{"formula": "delta-hafnium mononitride (110) surface", "case": "11.3 Å thick layer", "xc": "DFT (PBE)", "mean nearest-neighbor separation [Å]": 2.208, "z_max − z_min of the slab's atomic positions [Å]": 9.477, "minimum distance between any two atoms [Å]": 2.151}
{"formula": "FeSeTe (100) surface", "sg": "Pmn2₁", "case": "3.8 Å thick layer", "xc": "DFT (PBE)", "remark": "doubtful", "electron work function [eV]": 4.75}
{"formula": "sodium iodide (NaI)", "case": "(110) slab, approximately 11 Å thick, with Li on the outermost Na sites", "xc": "PBEsol+D3(BJ)", "E_vac − E_CBM [eV]": 2.58}
{"formula": "Ag₂Cd₃Hg₁₀Te₁₅", "sg": "P1", "case": "distant dopant pair", "xc": "r2SCAN meta-GGA", "remark": "doubtful", "binding energy Eb of the defect pair (negative for attraction) [eV]": 0.083}